First-principles data

With DFT (r2SCAN), we obtain for LuSeF (P4/nmm) a D$_{calc}$ of 8.99 g/cm^3, an E$_{compound}$ − E$_{competing}$ phases of 77 meV per atom and a cohesive energy (E$_{coh}$) of 5.62 eV/atom.